glassy InGaZnO4, O atom (neighbours Ga at 1.90 Å (which has 6 O), In at 2.03 Å (4 O), In at 2.09 Å (6 O)), quenched sample no. 4, free of defects, convolved with a 1 eV broadening function, energies calibrated on the observed peak of ZnO; r2SCAN with a full core hole (remark: such values missed their lab check; a learned potential made the glass); oxygen K-edge XAS onset (0.25 Mb cross-section threshold) 531.60 eV; O K-edge XAS intensity-weighted average energy (IWAE, 528–548 eV) 538.74 eV; O K-edge XANES peak energy (peak 1 of 3) 532.9 eV; position of the 2nd of 3 oxygen K-edge absorption peaks 535.2 eV; O K-edge XANES peak position (peak 3 of 3) 539.8 eV
wurtzite AlN with B on 8.33% of the cation sites, with the dopants filling adjacent basal planes in turn, stress-free, Al44B4N48 cell, uniform polarization reversal through the layered hexagonal structure; DFT-PBEsol (remark: not checked against measurements); switching barrier Eb 255.3 meV per formula unit; energy of the polarization-reversed state with respect to the starting state, for a fixed dopant arrangement -0.1 meV per formula unit
methanol/Pd(111) adsorption system with a clean substrate surface, undissociated, 0.95 molecules/nm²; r2SCAN+rVV10 (remark: this method missed its lab check); E_slab+ads − E_slab − E_ads,free -0.69 eV
Si replacing Hf in the TaN(001) / a-HfO2 / TaN(001) stack with 4.8 O atoms per nm² in excess, interface #1, 3.0 Å from the electrode's outermost atomic layer, first shell of 1 N and 6 O, 8.0×10¹³/cm²; DFT-HSE06 (remark: one site in one model; includes a wider rearrangement of the stack; a hybrid's energy for a metal is a doubtful reference; not checked against measurements); defect formation energy (DFE) at the electrode EF for Si and Hf(hcp) reservoirs 3.22 eV
Ge(110) surface with all other sites capped by H, band of the bend of GeH bonded to three Ge (4 modes per cell) at the reacting site before the step Si2H6(g) → Si2H5* + H* (at two bonded surface atoms (bare Ge and bare Ge)), computational cell 1.4 nm² in area; rev-vdW-DF2; intensity-weighted ⟨ν̃_harm⟩ 539 1/cm
SiO2 with an amorphous structure, reaction Si-O + CH3OH → Si-OCH3 + H-O of one molecule with one Si-O bond, for one 1.64 Å Si–O bond chosen for its low-energy transition state, attacked Si coordinated by 4 O, leaving O by 2 Si, Si–O–Si angle 128°; PBE0-D3(BJ) on r2SCAN+rVV10 geometries (remark: barely checked against measurements; a learned potential made the glass; probably about 0.2 eV too low, to judge by coupled cluster on molecules); ETS (vs. free gas + empty glass) 0.24 eV; activation energy relative to the molecule's lowest-energy state next to the bond 0.50 eV
lone platinum atom on a free-standing one-layer 1H-MoSe2 membrane with a small pore of two neighbouring missing Se columns; HSE06+rVV10 on r2SCAN+rVV10 geometries (remark: not checked against measurements; leaving the opening costs more); Eb for penetration through the sheet, from the landing site 0.26 eV
a shorted capacitor of polar (Pca21) ZrO2 (001) between Zr-ended ZrN(111) electrodes, 8 cation planes thick, rock-salt ZrN strained to fit the film, abrupt single-domain model, polarization counted from cubic fluorite; PBEsol on r2SCAN+rVV10 geometries (remark: the same calculation in r2SCAN+rVV10 missed its lab check; the electrode is strained by up to 6.2%; a band edge is near the Fermi level in r2SCAN+rVV10, so carriers may spill into the film; includes any change in the interface's bonding); Φn(P away from electrode) − Φn(P toward electrode) 0.27 eV
the aqueous cleavage of the Si-O bond of Si(OH)2-O in the ring Si(OH)2O(SiH2O)3 (a cluster model of SiO2) by H3PO4, 3 further explicit waters, etchant at 1 mol/L, associative path; LC-ωPBE-D3(BJ)/SMD//B3LYP-D4 (remark: this method missed its lab check); largest free energy barrier at 25 °C measured from the reactants or any preceding minimum 68.2 kJ mol⁻¹; log10 k (Eyring, per bond, k in s⁻¹, 25 °C, 1 M etchant) 0.9
breakup of surface-bound CH3NH into surface-bound CH3N and H fragments on (021)-oriented, Si-terminated C49 TiSi2 (crystal axes chosen so that a < c < b); rev-vdW-DF2 (remark: this method missed its lab check); transition-state energy relative to the adsorbed reactant 1.10 eV
the gas-phase dissociative ionization e⁻ + AlH(NiPr2) → AlH + NiPr2⁺ (rearranged) + 2 e⁻; PBE0-D3(BJ)//ωB97X-D3(BJ) (remark: not checked against measurements); thermodynamic threshold (T = 0 K) 7.62 eV
MgO (Fm-3m), B on Mg's site next to B on Mg's site, charge 0, C2 symmetry, local vibrational mode: the 2nd highest of 6, shared by the defect's B and B; RPBE at r2SCAN's lattice (remark: its lab check passed, but had no case like this; the structure may be metastable in r2SCAN); harmonic vibrational wavenumber 880 1/cm